Relaxed structures from a DFT study of Ge on Al's site at the Sb core of the 90° Shockley partial in AlSb (F-43m)

They can include metastable forms and reference structures, such as a clean host or a free molecule. Learned potentials proposed many of the starting structures, and made any amorphous part.

The defect in the dipole's cell (Al287GeSb288, charge -1), relaxed in r2SCAN:
576
Lattice="21.3824 -21.4636 0.0156 23.9224 21.4636 -0.0279 0 0 17.4789" pbc="T T T"
Sb 22.245 -18.34 0.024
Al 24.744 -17.435 0.023
Sb 17.062 -14.758 0.02
Sb 24.635 -14.758 0.013
Al 19.592 -13.859 0.021
Sb 11.959 -11.179 0.027
Sb 19.561 -11.175 0.014
Al 22.089 -10.283 0.009
Sb 22.129 -7.603 0.008
Al 9.372 -6.668 0.022
Al 17.095 -6.693 0.002
Al 24.654 -6.702 0.001
Al 32.14 -6.739 0.017
Sb 32.218 -4.066 0.017
Sb 39.463 -4.119 -0.004
Sb 9.278 -3.989 0.025
Sb 24.79 -4.022 -0.004
Al 4.174 -3.119 0.022
Al 19.794 -3.128 -0.002
Sb 20.168 -0.467 -0.007
Al 39.067 0.395 0.01
Al 1.233 0.452 0.039
Sb 23.03 3.123 -0.008
Sb 38.559 3.061 0.035
Sb 15.636 3.26 -0.009
Al 33.318 3.927 0.043
Al 25.569 4.034 -0.01
Al 41.082 4.02 0.01
Al 18.128 4.08 -0.001
Sb 33.331 6.64 0.019
Sb 18.203 6.735 0.003
Sb 25.69 6.711 -0.004
Al 20.703 7.615 -0.004
Al 28.228 7.597 0
Al 35.874 7.571 0.009
Sb 20.727 10.281 0.004
Sb 28.267 10.28 0.001
Al 15.717 11.124 0.019
Al 23.229 11.187 -0.004
Al 30.8 11.177 0.013
Sb 23.188 13.862 -0.001
Sb 30.772 13.862 0.001
Al 18.175 14.685 -0.004
Al 25.698 14.76 -0.004
Sb 25.583 17.436 -0.009
Al 20.534 18.32 -0.002
Sb 3.784 -0.453 0.102
Al 8.662 0.43 0.067
Sb 15.687 13.781 0.058
Al 34.728 -3.195 0.244
Al 15.094 0.673 0.317
Sb 35.43 -0.64 0.807
Al 12.731 0.662 1.403
Sb 13.323 -3.892 2.021
Al 13.262 -6.598 2.12
Sb 31.374 -0.495 2.11
Al 26.49 0.458 2.094
Sb 11.94 3.171 2.058
Al 7.067 4.077 2.144
Al 14.385 4.149 2.148
Al 9.476 7.634 2.119
Sb 18.48 -18.33 2.209
Al 20.993 -17.427 2.21
Sb 20.872 -14.751 2.201
Sb 28.366 -14.725 2.171
Al 15.752 -13.894 2.206
Al 23.385 -13.858 2.196
Sb 15.75 -11.188 2.194
Sb 23.345 -11.182 2.19
Sb 30.831 -11.178 2.164
Al 33.349 -10.353 2.179
Al 18.291 -10.282 2.2
Al 25.855 -10.277 2.189
Al 10.696 -10.233 2.213
Sb 33.345 -7.707 2.182
Sb 18.334 -7.592 2.203
Sb 25.886 -7.605 2.184
Sb 10.709 -7.519 2.203
Al 20.878 -6.704 2.193
Al 28.399 -6.718 2.176
Sb 5.494 -3.994 2.214
Sb 21.016 -4.023 2.196
Sb 28.503 -4.042 2.173
Al 38.314 -3.314 2.248
Al 31.016 -3.167 2.187
Al 15.969 -3.069 2.158
Al 23.562 -3.114 2.177
Al 8.02 -3.041 2.248
Sb 38.004 -0.684 2.201
Sb 23.921 -0.447 2.158
Al 19.04 0.442 2.21
Al 42.796 0.464 2.172
Sb 4.607 3.116 2.19
Sb 19.296 3.116 2.184
Sb 26.843 3.125 2.16
Al 37.174 3.875 2.214
Al 21.805 4.026 2.18
Al 29.427 3.989 2.166
Sb 37.135 6.603 2.19
Sb 21.927 6.7 2.182
Sb 29.51 6.682 2.175
Sb 14.452 6.79 2.182
Al 16.964 7.609 2.187
Al 24.44 7.613 2.18
Al 32.067 7.558 2.214
Sb 16.973 10.264 2.201
Sb 24.483 10.292 2.183
Sb 32.093 10.269 2.195
Al 19.47 11.16 2.188
Al 27.004 11.194 2.183
Sb 19.428 13.827 2.192
Sb 26.979 13.876 2.184
Al 21.919 14.742 2.186
Al 29.504 14.788 2.187
Sb 21.799 17.414 2.18
Al 24.287 18.328 2.175
Sb 23.937 21 2.183
Al 35.844 -6.86 2.294
Sb 16.547 -0.45 2.252
Al 5.106 0.46 2.261
Sb 34.531 3.021 2.291
Sb 35.838 -4.219 2.412
Sb 7.708 -0.367 2.417
Al 33.851 0.411 2.629
Sb 12.771 -0.405 3.935
Sb 14.507 -7.52 4.342
Al 12.165 -3.002 4.266
Sb 27.605 -0.456 4.32
Al 30.123 0.445 4.251
Sb 15.553 3.109 4.311
Al 25.581 4.033 4.345
Al 10.738 4.117 4.268
Sb 10.721 6.773 4.292
Sb 22.252 -18.337 4.395
Al 24.753 -17.435 4.392
Sb 17.074 -14.754 4.385
Sb 24.63 -14.763 4.381
Al 19.602 -13.859 4.385
Al 27.13 -13.866 4.372
Sb 11.96 -11.185 4.391
Sb 19.569 -11.179 4.379
Sb 27.08 -11.199 4.37
Al 22.095 -10.287 4.374
Al 29.584 -10.323 4.354
Al 14.487 -10.231 4.368
Sb 29.581 -7.669 4.361
Sb 22.133 -7.609 4.371
Al 32.101 -6.879 4.364
Al 17.072 -6.659 4.384
Al 24.654 -6.703 4.366
Al 9.453 -6.541 4.393
Sb 32.106 -4.244 4.351
Sb 39.522 -4.139 4.447
Sb 17.169 -3.97 4.392
Sb 24.781 -4.028 4.359
Sb 9.483 -3.809 4.398
Al 4.146 -3.131 4.388
Al 19.76 -3.108 4.375
Al 27.305 -3.126 4.353
Sb 3.781 -0.46 4.385
Sb 41.611 -0.463 4.363
Sb 20.148 -0.447 4.444
Al 15.271 0.423 4.41
Al 1.255 0.459 4.373
Al 22.704 0.455 4.372
Al 39.069 0.457 4.358
Sb 23.042 3.123 4.359
Sb 30.67 3.088 4.379
Sb 38.58 3.106 4.383
Sb 8.243 3.256 4.362
Al 18.054 4.006 4.36
Al 41.111 4.031 4.363
Sb 33.323 6.638 4.429
Sb 18.169 6.68 4.37
Sb 25.704 6.716 4.356
Al 13.216 7.642 4.363
Al 20.675 7.581 4.365
Al 28.241 7.615 4.352
Al 35.873 7.564 4.375
Sb 13.209 10.289 4.368
Sb 20.711 10.253 4.369
Sb 28.292 10.306 4.361
Al 15.731 11.103 4.4
Al 23.214 11.17 4.369
Al 30.828 11.226 4.369
Sb 15.721 13.746 4.442
Sb 23.177 13.845 4.37
Sb 30.838 13.932 4.364
Al 18.2 14.668 4.406
Al 25.685 14.748 4.366
Sb 25.564 17.422 4.362
Al 20.574 18.325 4.38
Al 33.296 3.928 4.475
Al 34.54 -3.299 4.562
Al 8.824 0.665 4.701
Sb 34.037 -0.685 5.094
Al 11.184 0.653 5.783
Sb 31.367 -0.66 6.322
Sb 11.913 3.166 6.435
Sb 15.771 -11.153 6.549
Sb 30.833 -11.183 6.538
Al 28.378 -6.757 6.548
Al 13.258 -6.597 6.547
Sb 28.45 -4.094 6.546
Sb 21.021 -4.031 6.546
Sb 13.313 -3.889 6.539
Al 30.962 -3.283 6.52
Al 23.563 -3.121 6.543
Sb 23.917 -0.456 6.546
Sb 37.954 -0.515 6.524
Al 26.434 0.482 6.51
Al 42.846 0.468 6.537
Sb 19.27 3.108 6.55
Sb 26.815 3.143 6.539
Al 14.406 4.035 6.509
Al 21.793 4.011 6.54
Al 29.379 4.035 6.529
Sb 14.437 6.703 6.529
Sb 21.92 6.691 6.549
Sb 29.49 6.717 6.546
Al 9.483 7.622 6.494
Al 24.437 7.599 6.542
Al 27 11.177 6.547
Sb 26.967 13.856 6.548
Al 29.489 14.762 6.544
Sb 18.47 -18.332 6.584
Al 20.988 -17.433 6.583
Sb 20.865 -14.756 6.575
Sb 28.364 -14.72 6.573
Al 23.38 -13.866 6.569
Al 15.799 -13.842 6.567
Sb 23.335 -11.19 6.563
Al 18.31 -10.271 6.561
Al 25.844 -10.292 6.552
Al 33.343 -10.329 6.568
Al 10.696 -10.235 6.573
Sb 33.337 -7.679 6.574
Sb 18.348 -7.59 6.553
Sb 25.864 -7.623 6.553
Sb 10.707 -7.522 6.573
Al 35.846 -6.848 6.629
Al 20.889 -6.706 6.554
Sb 5.467 -4.027 6.564
Al 38.237 -3.199 6.581
Al 7.981 -3.064 6.565
Al 15.926 -3.037 6.6
Al 4.891 0.448 6.616
Al 18.829 0.45 6.615
Sb 4.6 3.125 6.567
Al 37.288 4.015 6.585
Al 7.07 4.083 6.575
Sb 37.193 6.702 6.561
Al 16.944 7.571 6.559
Al 32.041 7.602 6.578
Sb 16.97 10.231 6.581
Sb 24.478 10.278 6.55
Sb 32.083 10.3 6.561
Al 19.473 11.122 6.564
Sb 19.451 13.783 6.576
Al 21.929 14.738 6.562
Sb 21.824 17.415 6.564
Al 24.311 18.334 6.559
Sb 24.006 21.013 6.557
Sb 35.815 -4.198 6.692
Sb 7.379 -0.444 6.66
Sb 34.749 3.083 6.666
Sb 16.219 -0.366 6.769
Al 35.507 0.494 6.96
Sb 11.152 -0.431 8.296
Al 11.796 -3.029 8.627
Sb 27.702 -0.45 8.643
Al 30.278 0.462 8.556
Al 10.75 4.101 8.633
Al 27.124 -13.82 8.745
Sb 27.092 -11.156 8.74
Al 14.497 -10.262 8.739
Al 22.09 -10.282 8.748
Al 29.605 -10.286 8.723
Sb 14.539 -7.568 8.71
Sb 22.125 -7.603 8.746
Sb 29.623 -7.619 8.733
Al 17.095 -6.692 8.742
Al 24.649 -6.704 8.739
Sb 32.191 -4.084 8.743
Sb 39.482 -4.131 8.745
Sb 17.225 -4.016 8.734
Sb 24.774 -4.025 8.735
Al 19.792 -3.129 8.737
Al 27.299 -3.115 8.719
Sb 20.161 -0.467 8.731
Sb 41.662 -0.469 8.726
Al 39.149 0.437 8.674
Al 22.686 0.457 8.713
Sb 8.306 3.119 8.728
Sb 23.025 3.123 8.73
Sb 30.684 3.116 8.686
Sb 15.636 3.26 8.731
Al 25.562 4.036 8.724
Al 41.111 4.037 8.75
Al 18.128 4.078 8.74
Sb 18.204 6.733 8.746
Sb 25.687 6.713 8.733
Sb 10.714 6.754 8.677
Al 13.221 7.599 8.712
Al 20.706 7.609 8.74
Al 28.223 7.603 8.735
Al 35.868 7.58 8.741
Sb 13.215 10.249 8.72
Sb 28.265 10.285 8.738
Al 23.232 11.183 8.74
Al 30.796 11.185 8.747
Sb 23.194 13.857 8.748
Sb 30.77 13.869 8.738
Al 18.186 14.671 8.743
Al 25.703 14.757 8.741
Sb 25.591 17.432 8.744
Al 20.552 18.313 8.743
Sb 22.251 -18.339 8.771
Al 24.748 -17.435 8.766
Sb 24.636 -14.758 8.754
Sb 17.07 -14.746 8.76
Al 19.599 -13.853 8.76
Sb 11.957 -11.172 8.763
Sb 19.562 -11.171 8.753
Al 32.136 -6.758 8.752
Al 9.372 -6.666 8.761
Sb 9.279 -3.987 8.764
Al 4.18 -3.121 8.769
Al 8.662 0.43 8.808
Al 1.256 0.455 8.808
Sb 38.588 3.085 8.767
Al 33.297 3.953 8.782
Sb 33.321 6.659 8.753
Sb 20.73 10.275 8.754
Al 15.721 11.115 8.762
Sb 15.696 13.771 8.804
Al 34.714 -3.294 8.926
Sb 3.8 -0.454 8.858
Al 15.097 0.671 9.057
Sb 35.243 -0.68 9.394
Al 12.733 0.661 10.143
Sb 37.849 -0.658 10.727
Sb 13.324 -3.891 10.761
Sb 31.265 -0.496 10.794
Al 26.447 0.467 10.839
Sb 11.941 3.17 10.798
Sb 20.871 -14.749 10.943
Sb 28.366 -14.726 10.912
Al 15.75 -13.89 10.944
Al 23.385 -13.858 10.936
Sb 15.748 -11.186 10.933
Sb 23.343 -11.183 10.929
Sb 30.829 -11.182 10.904
Al 33.348 -10.363 10.917
Al 18.29 -10.282 10.94
Al 25.853 -10.279 10.929
Sb 33.337 -7.717 10.919
Sb 18.332 -7.592 10.943
Sb 25.88 -7.607 10.922
Sb 10.709 -7.516 10.943
Al 20.876 -6.705 10.933
Al 28.393 -6.723 10.913
Al 13.263 -6.596 10.86
Sb 21.01 -4.024 10.937
Sb 28.487 -4.046 10.904
Al 38.256 -3.298 10.945
Al 30.998 -3.177 10.918
Al 15.97 -3.068 10.899
Al 23.554 -3.116 10.919
Sb 23.893 -0.448 10.903
Al 42.78 0.468 10.938
Sb 4.609 3.115 10.933
Sb 19.297 3.114 10.925
Sb 26.829 3.13 10.898
Al 37.171 3.891 10.934
Al 21.807 4.022 10.923
Al 29.408 4.002 10.897
Al 7.068 4.077 10.886
Al 14.386 4.148 10.888
Sb 37.129 6.613 10.921
Sb 21.929 6.696 10.926
Sb 29.502 6.693 10.912
Sb 14.453 6.79 10.922
Al 9.476 7.631 10.859
Al 16.965 7.608 10.931
Al 24.442 7.61 10.922
Al 32.056 7.58 10.946
Sb 16.973 10.264 10.949
Sb 24.485 10.289 10.927
Sb 32.088 10.285 10.93
Al 19.469 11.161 10.935
Al 27.006 11.192 10.926
Sb 19.427 13.829 10.945
Sb 26.983 13.873 10.928
Al 21.919 14.741 10.931
Al 29.507 14.786 10.93
Sb 21.797 17.414 10.933
Al 24.287 18.328 10.923
Sb 23.925 20.999 10.939
Sb 18.485 -18.325 10.955
Al 20.998 -17.423 10.954
Al 10.695 -10.229 10.952
Al 35.834 -6.87 11.029
Sb 5.498 -3.995 10.96
Al 8.024 -3.041 10.991
Sb 16.549 -0.45 10.994
Al 19.044 0.44 10.954
Al 5.117 0.46 11.012
Sb 34.513 3.048 11.011
Sb 35.799 -4.224 11.137
Sb 7.716 -0.367 11.162
Al 33.714 0.471 11.209
Sb 12.773 -0.405 12.676
Al 12.167 -3.002 13.007
Al 30.09 0.458 12.967
Al 10.741 4.117 13.008
Sb 10.723 6.774 13.033
Sb 22.253 -18.336 13.138
Al 24.753 -17.434 13.134
Sb 17.062 -14.76 13.124
Sb 24.629 -14.763 13.122
Al 19.593 -13.864 13.125
Al 27.128 -13.867 13.112
Sb 11.96 -11.184 13.129
Sb 19.565 -11.183 13.119
Sb 27.077 -11.201 13.11
Al 22.091 -10.29 13.114
Al 29.581 -10.328 13.093
Al 14.487 -10.23 13.109
Sb 29.573 -7.675 13.098
Sb 22.132 -7.612 13.111
Sb 14.507 -7.52 13.082
Al 32.093 -6.893 13.103
Al 17.072 -6.659 13.126
Al 24.652 -6.705 13.106
Al 9.455 -6.543 13.134
Sb 32.088 -4.26 13.08
Sb 17.169 -3.971 13.133
Sb 24.781 -4.029 13.099
Sb 9.486 -3.811 13.14
Al 4.147 -3.131 13.131
Al 19.76 -3.109 13.12
Al 27.305 -3.127 13.092
Sb 3.777 -0.461 13.128
Sb 27.582 -0.454 13.054
Sb 41.458 -0.462 13.059
Al 38.851 0.442 13.054
Al 1.248 0.458 13.12
Al 22.704 0.453 13.128
Sb 15.553 3.11 13.052
Sb 23.043 3.121 13.104
Sb 30.654 3.096 13.104
Sb 38.549 3.109 13.107
Sb 8.245 3.256 13.102
Al 18.055 4.004 13.101
Al 25.581 4.032 13.091
Al 41.095 4.022 13.098
Sb 18.17 6.678 13.112
Sb 25.706 6.714 13.1
Al 13.216 7.643 13.103
Al 20.676 7.581 13.107
Al 28.243 7.614 13.098
Al 35.871 7.565 13.115
Sb 13.208 10.29 13.109
Sb 20.712 10.253 13.112
Sb 28.294 10.305 13.104
Al 15.725 11.116 13.141
Al 23.215 11.169 13.111
Al 30.83 11.225 13.113
Sb 23.177 13.845 13.114
Sb 30.841 13.931 13.107
Al 18.176 14.704 13.136
Al 25.685 14.747 13.109
Sb 25.564 17.422 13.106
Al 20.532 18.336 13.109
Sb 39.463 -4.089 13.172
Sb 20.149 -0.448 13.192
Al 15.273 0.423 13.151
Al 33.27 3.962 13.192
Sb 33.313 6.663 13.151
Sb 15.704 13.765 13.188
Al 34.511 -3.3 13.294
Al 8.83 0.667 13.444
Sb 33.981 -0.67 13.62
Al 11.189 0.655 14.525
Sb 31.395 -0.671 14.987
Al 42.754 0.456 15.244
Sb 11.915 3.168 15.176
Al 14.408 4.038 15.249
Al 9.483 7.623 15.234
Sb 18.451 -18.336 15.319
Al 20.974 -17.438 15.319
Sb 20.858 -14.76 15.313
Sb 28.365 -14.719 15.313
Al 23.375 -13.868 15.308
Al 15.791 -13.847 15.31
Sb 15.769 -11.156 15.289
Sb 23.333 -11.192 15.303
Sb 30.832 -11.181 15.278
Al 18.308 -10.273 15.302
Al 25.843 -10.292 15.292
Al 33.341 -10.325 15.31
Al 10.697 -10.239 15.316
Sb 33.33 -7.675 15.316
Sb 18.35 -7.592 15.293
Sb 25.867 -7.621 15.293
Sb 10.709 -7.526 15.314
Al 28.382 -6.754 15.288
Al 20.891 -6.706 15.295
Al 13.259 -6.599 15.288
Sb 28.463 -4.089 15.283
Sb 5.469 -4.029 15.304
Sb 21.027 -4.031 15.288
Sb 13.314 -3.891 15.28
Al 30.983 -3.296 15.265
Al 38.183 -3.16 15.329
Al 7.982 -3.064 15.304
Al 23.571 -3.121 15.288
Al 15.927 -3.037 15.341
Sb 23.938 -0.457 15.297
Sb 37.806 -0.477 15.305
Al 26.463 0.476 15.271
Sb 4.602 3.126 15.306
Sb 19.271 3.107 15.291
Sb 26.821 3.14 15.284
Sb 34.717 3.111 15.342
Al 21.795 4.011 15.283
Al 29.385 4.028 15.275
Al 37.267 3.999 15.325
Al 7.072 4.085 15.314
Sb 14.437 6.706 15.269
Sb 21.921 6.69 15.29
Sb 29.496 6.711 15.29
Sb 37.187 6.692 15.301
Al 16.943 7.577 15.296
Al 24.439 7.598 15.285
Al 32.047 7.594 15.325
Sb 16.966 10.238 15.318
Sb 24.48 10.277 15.291
Sb 32.085 10.294 15.304
Al 19.466 11.138 15.296
Al 27.002 11.175 15.289
Sb 19.435 13.804 15.302
Sb 26.969 13.855 15.289
Al 21.917 14.748 15.295
Al 29.491 14.759 15.286
Sb 21.799 17.426 15.291
Al 24.289 18.339 15.288
Sb 23.941 21.015 15.272
Al 35.827 -6.814 15.374
Sb 7.381 -0.445 15.398
Al 4.894 0.449 15.352
Al 18.829 0.449 15.36
Sb 35.766 -4.16 15.458
Sb 16.218 -0.366 15.51
Ge 35.228 0.407 15.738
Sb 11.152 -0.433 17.036
Al 30.394 0.443 17.319
Al 11.796 -3.03 17.367
Sb 27.787 -0.456 17.383
Sb 30.705 3.106 17.428
Al 10.75 4.103 17.372
Sb 10.714 6.756 17.416
Al 27.123 -13.818 17.483
Sb 27.093 -11.154 17.48
Al 14.498 -10.264 17.48
Al 29.606 -10.28 17.463
Sb 14.54 -7.57 17.45
Sb 29.629 -7.612 17.475
Sb 17.227 -4.016 17.474
Al 27.321 -3.115 17.464
Sb 41.613 -0.467 17.455
Al 22.696 0.456 17.457
Sb 8.307 3.12 17.467
Al 13.221 7.602 17.452
Sb 13.214 10.253 17.461
